{"formula": "Ru2Al3", "sg": "I4/mmm", "case": "Mg migration by the vacancy mechanism, on Al's site, paired with a vacancy of Al", "xc": "PBEsol on r²SCAN geometries", "remark": "the same calculation in r2SCAN missed its lab check; an upper bound", "E_a for diffusion at constant c_v [eV]": 0.90}
{"formula": "cubic titanium monocarbide (TiC)", "sg": "Fm-3m, no. 225", "case": "vacancy-assisted Be migration, replacing titanium, with a titanium-site vacancy as its partner", "xc": "r2SCAN", "remark": "this method missed its lab check; a lower path may be missing; may be too low, as another hop didn't converge", "E_a for diffusion at constant c_v [eV]": 3.50}